PBEsol+D3(BJ) predicts that CsPSO$_{2}$ (space group No. 71) (remark: doubtful: it relaxed to a cell whose proportions differ from the given one's by over 8%) has a hole mass (harmonic mean over directions) of 1.831 m_e and an energy of mixing from CsPS3 and CsPO3 in the Immm structure of 75.25 meV/atom. LDA predicts that CaZnSSe (space group No. 25) has a hole mass (harmonic mean over directions) of 1.246 m_e.